DFT results

- amorphous W61Si17Zr13Ti9: DFT-r2SCAN (remark: a learned potential made the glass; the density missed its lab check) mean coordination by solid-angle shells 12.383, mean bond length by solid-angle shells 2.91 Å